Simulation summary

InGaZnO4 (P2/m), Al on Ga's site next to interstitial O, Ga and Zn ordered in rows, charge +1, spin 1/2, about Cs symmetry, nucleus: In with 6 O at 2.09 to 2.27 Å, 3.01 Å from the atom with the most spin, mean of 2 alike / PBEsol on HSE06 geometries (remark: the isotropic part lacks core polarization) / Fermi contact hyperfine parameter a of ¹¹⁵In: -48.4 MHz / axial hyperfine parameter b for indium-115 (with A∥ = a + 2b): 5.98 MHz